Calculated properties

hexagonal Ag2V3S6Te (P-62m), (10-10) face, 4.7 Å thick | DFT-PBEsol | surface energy per unit area 1.15 J m⁻²
orthorhombic Pd3Cu3Au2 (Cmmm) | DFT (r2SCAN) (remark: doubtful: the cell and its end members may not have kept one structure) | enthalpy of mixing ΔH_mix from the Cmmm end members Pd3Cu5 and Pd3Au5 -17.47 meV/atom
tetragonal MgIn2SiO6 (I4/m) | WC (remark: doubtful) | reciprocal of the direction-averaged inverse hole effective mass 2.399 m_e
hexagonal NbMo3C2N2 (P-6m2), neutral V_N center, 32-atom simulation cell | DFT-PBEsol | DOS within ~0.4 eV of EF 0.331 states/eV per atom
YInBi2, (110) film, about 9 Å thick | MS0 (remark: doubtful) | DOS within ~0.2 eV of EF 0.468 states/eV per atom
CsRbLa2O4 (P-6m2) | SevenNet-l3i5 (machine-learned potential) (remark: without LO-TO splitting) | top zone-centre optical mode 395 1/cm
hexagonal TiTaAl (P63/mmc) | DFT-PBEsol | incompressibility 156 GPa
HfGa2-type TiAl2, Ta_Ti center, 1 in every 8 substituted | DFT (LDA) | DOS within ~0.4 eV of EF 0.476 states/eV per atom
orthorhombic La4HfZrO10 (Amm2), neutral V_O center (next to 1 Hf), 48-atom simulation cell | hybrid DFT (HSE06) | calculated widest gap in the density of states around EF 3.810 eV | calculated highest occupied to lowest unoccupied eigenvalue gap 1.399 eV
tetragonal V3Cu2 (I4/mmm), (001) face, 20.6 Å thick | BLYP | work function Φ 3.89 eV
Ga2SeS, neutral V_Ga center (next to 1 Ga, 2 S and 1 Se) in a sheet, 32-site supercell, all Δμ = 0 relative to the elemental phases | MACE-MPA-0 (machine-learned potential) | formation energy 2.27 eV
CaCoMnGe2 (I-4m2), (100) surface, 5.9 Å film | HSEsol (remark: doubtful) | spin polarisation in the vicinity of the Fermi level 44.50 %